Simulation summary

r2SCAN with a full core hole predicts that an O atom (neighbours Ga at 1.85 Å (which has 4 O), Ga at 1.88 Å (4 O), Ga at 2.00 Å (5 O)) in amorphous In-Ga-Zn oxide (In:Ga:Zn = 2:3:1) (defect-free, quenched sample 6, 1 eV broadening, energy scale calibrated to ZnO's measured peak) (remark: such values missed their lab check; a learned potential made the glass) has an onset of the O K-edge absorption (where the cross-section reaches 0.25 Mb) of 532.59 eV, a centroid of the O K-edge absorption (over 528 to 548 eV) of 538.53 eV, a peak energy of the O K-edge absorption (1st of 2 peaks) of 535.1 eV and a peak energy of the O K-edge absorption (2nd of 2 peaks) of 538.0 eV.
rev-vdW-DF2 predicts that a parallel WS2 bilayer whose stacking order changes from AbA BcB to AbA CaC as one layer slides over the other (-1% in-plane biaxial strain, sites labeled bottom to top, uppercase for anions and lowercase for cations) (remark: not checked against measurements) has a peak interlayer shear stress of 483 MPa.
r2SCAN on HSE06 geometries predicts that the vacancy–W complex (V(In)–W(In)) in monoclinic InGaZnO4 (indium gallium zinc oxide) (P2/m) (Ga and Zn ordered in rows, charge -1, spin 1/2, on the In site with 6 O at a mean 2.19 Å and the In site with 6 O at a mean 2.19 Å, about C1 symmetry, nucleus: Zn with 4 O at 1.96 to 2.03 Å, 3.58 Å from the atom with the most spin) (remark: sensitive to the k-mesh; the isotropic part lacks core polarization) has an isotropic ⁶⁷Zn hyperfine coupling a of 5.79 MHz and an axial ⁶⁷Zn hyperfine coupling b (A∥ = a + 2b) of 0.33 MHz.
r2SCAN meta-GGA predicts that rhodium impurity atoms dissolved in orthorhombic IrSi (iridium monosilicide) (Pnma) (rich limits from the elemental reference phases or the onset of spontaneous vacancy formation, neglecting secondary compound phases) (remark: not checked against measurements) has an equilibrium activation energy of diffusion as an interstitial, from its most stable site (Ir-rich) of 3.71 eV and an equilibrium activation energy of diffusion as an interstitial, from its most stable site (Si-rich) of 5.17 eV.
r2SCAN meta-GGA predicts that a Ga atom (with a share of the trapped electrons; neighbours O at 1.87, 1.89 and 2.10 Å; nearest metal Ga at 2.55 Å; 1.47 Å from the defect) at an O vacancy (charge 0; the missing O was bonded to 2 Ga and 1 Zn; nearest metals Ga at 1.5 Å, Ga at 1.7 Å, Ga at 3.5 Å, Ga at 3.6 Å and Zn at 3.6 Å) in amorphous Ga-Zn oxide (Ga:Zn = 1:1) (remark: a learned potential made the glass; includes a lasting rearrangement of the glass) has a gain of s electrons in the atom's sphere (relative to the same atom without the defect) of 0.11.
harmonic transition-state theory on rev-vdW-DF2 predicts that the reaction Cu(P(CH3)3)(acac)* → Cu(P(CH3)3)* + acac* on Al-terminated θ-CuAl2(001) precovered with 21.9 Cu per nm² (1.83 nm² cell, acac: acetylacetonate) (remark: this method missed its lab check on clean surfaces' barriers; the saddle has no imaginary mode on a rigid slab; the surface itself rearranges; counts from the reactant's rearranged layer; the layer is metastable; may be too fast, as any rise to the separated fragments isn't counted) has a log10 of the reaction probability per collision from the gas (300 °C) of 0.0.
DD-r2SCAN predicts that Mg on the B site in cubic BN (boron nitride) (F-43m) (spin magnetic moments of 1 and 0 μB in charge states 0 and -1, respectively) (remark: such values missed their lab check) has an effective phonon energy (charge 0, along the 0/-1 configuration coordinate) of 100 meV, a relaxation energy (charge -1, from the geometry of charge 0) of 0.58 eV, a Huang Rhys factor (charge -1, from the geometry of charge 0) of 4.6, an effective phonon energy (charge -1, along the 0/-1 configuration coordinate) of 116 meV and an emission width at 0 K (electron capture at charge 0) of 0.67 eV.
HSE06 + one-dimensional multiphonon theory predicts that Cr on the Sn site in cassiterite (tin(IV) oxide) (spin magnetic moments of 2 and 3 μB in charge states 0 and -1, respectively) (remark: other routes probably dominate; such values missed their lab check badly, and real capture can be far faster) has a direct multiphonon capture cross-section at 150 K (hole capture at charge -1) of 2.6e-15 cm², a direct multiphonon capture cross-section at 450 K (hole capture at charge -1) of 2.1e-15 cm², a direct multiphonon capture coefficient at 300 K (hole capture at charge -1) of 1.8e-08 cm³/s and an activation energy of the capture cross-section near 300 K (hole capture at charge -1) of 0.00 eV.
HSE06 on r2SCAN geometries predicts that an O atom (bonded to 3 In; 3.56 Å from the defect) at interstitial H (charge -1; as a hydroxyl; nearest metals Zn at 2.5 Å, Zn at 2.6 Å, Zn at 2.6 Å, Zn at 2.6 Å and In at 2.7 Å) in amorphous phase of In-Ga-Zn-O with 1:1:2 cation stoichiometry (remark: such values missed their lab check; a learned potential made the glass; it may ionize in a larger cell; metals trap two of the electrons, and in HSE06 such forms are almost never as stable as charge +1; includes a lasting rearrangement of the glass) has a quadrupole coupling C_Q of ¹⁷O of 4.92 MHz.
r2SCAN meta-GGA gives SiGe (F-43m) with Mg on 6.25% of the Ge sites (1.5×10²¹ cm⁻³) (ordered alloy, periodic array of neutral dopants, at the undoped r2SCAN lattice, no spin-orbit coupling) (remark: not checked against measurements) a Fermi level below the valence band edge (undoped host with as many holes in jellium) of 0.668 eV.
BEEF-vdW on rev-vdW-DF2 geometries gives an ordered monolayer of the thiol C11H25NS (R-SH → RS* + ½ H2, R = 11-aminoundecyl) on bare RuAl(110) (5.32 molecules per nm², 2 per cell) (remark: not checked against measurements; r2SCAN+rVV10's magnetism here may be an artefact) a reaction energy per molecule (from the uncoated surface and the gas, negative if favourable) of -2.23 eV and a work function of the uncoated surface of 4.91 eV.
r2SCAN+rVV10//rev-vdW-DF2 gives the reaction CoCp(CO)2* → CoCp(CO)* + CO* on Si-terminated CoSi2(111) precovered with 2.0 (Cp) per nm² (simulation cell of 1.49 nm² in the surface plane) (remark: the same calculation in rev-vdW-DF2 missed its lab check on clean surfaces' barriers; the layer rearranges into a higher form than its reference, and a lower one may exist; the search may have missed a lower arrangement of the layer) an activation barrier from the adsorbed reactant of 0.77 eV, an energy of the transition state relative to the gas-phase reactant of -0.56 eV and an energy of the transition state less that on the clean surface, both relative to the gas of 0.11 eV.
PBEsol on r2SCAN+rVV10 geometries gives a short-circuited TiN(111)/HfO2(001)/TiN(111) capacitor with a polar Pca2_1 film and Ti-terminated electrodes (8 cation planes thick, rock-salt TiN strained to fit the film, abrupt single-domain model, polarization counted from cubic fluorite, with 1/2 F added for each outermost cation at its top interface, polarized away from the top interface) (remark: the same calculation in HSE06 missed its lab check) an electron barrier (interface that the polarization points away from) of 1.12 eV, an electron barrier (interface that the polarization points toward) of 1.10 eV, a hole barrier (interface that the polarization points away from) of 3.26 eV and a hole barrier (interface that the polarization points toward) of 3.29 eV.
r2SCAN meta-GGA predicts that Ir on the Mg site in rutile magnesium difluoride (remark: the spin is unsure) has a local moment on the Ir atom (charge +2, in its PAW sphere) of 0.76 μB, a local moment on the Ir atom (charge 0, in its PAW sphere) of 0.84 μB, a local moment on the Ir atom (charge -1, in its PAW sphere) of 1.72 μB and a local moment on the Ir atom (charge -2, in its PAW sphere) of 0.87 μB.
DD-PBE0 on HSE06 geometries predicts that Ag on the Si site in beta-trisilicon tetranitride (charge -2, spin 1/2, about Cs symmetry, nucleus: Ag with 4 N at 2.04 to 2.09 Å, part of the defect and with the most spin) (remark: transition-metal guests' couplings missed their lab check; the orbital term is left out, and may be large) has an isotropic ¹⁰⁷Ag hyperfine coupling a of 69.7 MHz and an axial ¹⁰⁷Ag hyperfine coupling b (A∥ = a + 2b) of -32.3 MHz.
HISS + one-dimensional multiphonon theory with HSE06 coupling gives the vacancy–Ag complex (V(Zn)–Ag(Zn)) in wurtzite zinc monoxide (spin magnetic moments of 1 and 0 μB in charge states 0 and -1, respectively) (remark: a lower electronic state was found; from an extrapolated curve; such values missed their lab check badly, and real capture can be far faster) a direct multiphonon capture cross-section at 300 K (hole capture at charge -1) of 1e-14 cm².
r2SCAN+rVV10 gives the reaction S(surface) + 1/2 F2(g) → F(surface) + 1/2 S2(g) on monolayer MoS2, after replacing 1.4 S per nm² by F (1.40 nm² cell) (remark: not checked against measurements) a mean reaction energy (from zero up to this coverage) of -0.01 eV.
RPBE on rescaled rev-vdW-DF2 geometries gives outward diffusion of O at the Pd(111) surface (the most weakly bound atom of an adsorbed layer of 10.1 O atoms/nm² (6 per cell), with the others left on the surface, from its most stable site 2.15 to 4.3 Å deep to that up to 2.15 Å deep) (remark: not checked against measurements; the saddle leads to a state with another adatom moved) an overall barrier (without zero-point energy) of 0.42 eV.
CCSD(T)//ωB97X-D3(BJ) gives the gas-phase ligand-exchange reaction MoF5 + AlH(CH3)2 → MoHF4 + Al(CH3)2F (remark: not checked against measurements) a reaction enthalpy at 298 K of -115.8 kJ/mol.
HSE06 ΔSCF on r2SCAN geometries predicts that a Zn atom (neighbours O at 1.89, 2.00 and 2.02 Å; H at 1.65 Å; nearest metal Zn at 2.90 Å; 1.65 Å from the defect) at an O vacancy holding one H (charge +1; as H on metal; the missing O was bonded to 1 In, 1 Ga and 2 Zn; nearest metals Zn at 1.9 Å, Zn at 2.0 Å, Ga at 2.4 Å, In at 2.4 Å and Zn at 2.9 Å) in amorphous In-Ga-Zn oxide (In:Ga:Zn = 1:3:6) (remark: not checked against measurements; a learned potential made the glass; without the cell's charged background, about 0.2 eV higher per unit of positive charge) has a core-level Zn 2p binding-energy shift (relative to its element's mean in the defect-free film) of 0.54 eV.
CCSD(T)//ωB97X-D3(BJ) gives the gas-phase dissociative electron attachment e⁻ + BH(iPr)2 → B(iPr)2⁻ + H (remark: not checked against measurements) a thermochemical threshold energy at 0 K of 4.07 eV.
PBEsol on r2SCAN geometries gives an Sr atom inserted into amorphous HfO2 (EF = Eg/2 above the VBM) (remark: not checked against measurements; a learned potential made the glass) a most stable charge state of 2 e.
rev-vdW-DF2//r2SCAN+rVV10 gives the removal of one surface atom as Nb(g) on Nb(110) surface carrying 9.8 adsorbed oxygen atoms per nm², with no termination before adsorption (lateral cell area of 0.92 nm²) (remark: not checked against measurements; an upper bound) a removal energy (at the easiest site found, with any ligands taken from the surface) of 7.05 eV.
rev-vdW-DF2 gives the reaction HI* → H* + I* on Ru(0001) precovered with 1.3 cod per nm² (1.59 nm² cell, cod: 1,5-cyclooctadiene) (remark: this method missed its lab check on clean surfaces' barriers; the saddle is mainly another motion than the bond's breaking) an activation barrier from the adsorbed reactant of 0.18 eV and a reverse activation barrier from the separately adsorbed products of 2.55 eV.
PBE0-D3(BJ)//ωB97X-D3(BJ) predicts that the gas-phase dissociative ionization e⁻ + Cu(acac)(NMe3) → Cu(NMe3) + acac⁺ (rearranged) + 2 e⁻ (acac: acetylacetonato) (remark: not checked against measurements) has a thermochemical threshold energy at 0 K of 12.31 eV.
HSE06 on r2SCAN geometries predicts that an In atom (bonded to 6 O; 2.72 Å from the defect) at interstitial H (charge -1; as H on metal; nearest metals Zn at 1.7 Å, In at 1.9 Å, In at 2.7 Å, In at 3.1 Å and In at 3.2 Å) in amorphous In-Zn oxide (In:Zn = 2:1) (remark: such values missed their lab check, which had only other elements; a learned potential made the glass; usually not the lowest form at this charge) has a quadrupole coupling C_Q of ¹¹⁵In of -347 MHz.
DD-PBE0 on HSE06 geometries predicts that the Y–Li complex (Y(Al)–Li(Al)) in wurtzite aluminium nitride (P63mc) (charge -1, spin 1/2, about Cs symmetry, nucleus: Y with 5 N at 2.15 to 2.70 Å, part of the defect, 2.16 Å from the atom with the most spin) (remark: the isotropic part lacks core polarization) has an isotropic ⁸⁹Y hyperfine coupling a of -8.19 MHz and an axial ⁸⁹Y hyperfine coupling b (A∥ = a + 2b) of -5.77 MHz.
HSE06 on r2SCAN geometries gives an O atom (bonded to 4 In; 3.92 Å from the defect) at an O vacancy holding one H (charge -1; as H on metal; the missing O was bonded to 3 In; nearest metals In at 1.8 Å, In at 2.1 Å, In at 2.4 Å, In at 3.4 Å and In at 3.6 Å) in amorphous oxide of In and Zn in the atomic ratio 5:1 (remark: such values missed their lab check; a learned potential made the glass; it may ionize in a larger cell; metals trap two of the electrons, and in HSE06 such forms are almost never as stable as charge +1) a quadrupole coupling C_Q of ¹⁷O of 2.27 MHz.
r2SCAN+rVV10 predicts that a fluorinated hexagonal La2O3(0001) model with F, restructured, at a HF coverage of 0.8 per nm² (lateral cell area of 1.20 nm²) (remark: a rebuilt layer, which a real surface needn't reach) has a mean Bader charge before the modification (surface La bonded to 1 F of the added atoms) of 2.21 e, a mean Bader charge after the modification (surface La bonded to 1 F of the added atoms) of 2.23 e, a mean length of the intact back bonds to F, O before the modification (surface La bonded to 1 F of the added atoms) of 2.450 Å and a mean length of the intact back bonds to F, O after the modification (surface La bonded to 1 F of the added atoms) of 2.452 Å.
LAK on r2SCAN geometries predicts that a Zn atom (neighbours O at 1.84, 1.84 and 1.89 Å; nearest metal Zn at 2.90 Å; 2.14 Å from the defect) at an O vacancy (charge +2; the missing O was bonded to 2 In and 2 Zn; nearest metals Zn at 2.1 Å, Zn at 2.5 Å, In at 2.5 Å, Zn at 2.9 Å and In at 2.9 Å) in amorphous oxide of In and Zn in the atomic ratio 1:3 (remark: such values missed their lab check; a learned potential made the glass; includes a lasting rearrangement of the glass) has a quadrupole coupling C_Q of ⁶⁷Zn of 62.5 MHz and a field-gradient asymmetry η of 0.15.
r2SCAN-D4/SMD//B3LYP-D4 gives the aqueous oxidation of the Si-H bond of SiF3-H by ClO⁻ (3 further explicit waters, etchant at 1 mol/L, multistep oxidation) (remark: this method missed its lab check; only the oxidant's O transfer was searched, and its Cl transfer may be much faster) a Gibbs energy barrier at 25 °C (largest rise from the reactants or any minimum reached first, even off the path) of 28.3 kJ/mol and a log10 of the Eyring rate per bond in s⁻¹ (25 °C, 1 mol/L of etchant) of 7.8.
ωB97M-V/SMD//B3LYP-D4 predicts that the attack of aqueous F⁻, accompanied by NH4⁺, on SiGe (modeled by the Si(OH)3-GeH3 cluster) with rupture of the Si–Ge bond (3 additional explicit water molecules, 1 M preassociated etchant, associative pathway) (remark: this method missed its lab check; ωB97M-V's barriers for Ge and SiGe are far above those from measured etch rates) has a gas-phase electronic part of the Gibbs energy barrier at 25 °C of -67.8 kJ/mol, a continuum solvation part of the Gibbs energy barrier at 25 °C of 31.8 kJ/mol, a zero-point part of the Gibbs energy barrier at 25 °C of 10.8 kJ/mol, a thermal enthalpy part of the Gibbs energy barrier at 25 °C of -1.8 kJ/mol and an entropic (-TΔS) part of the Gibbs energy barrier at 25 °C of 59.2 kJ/mol.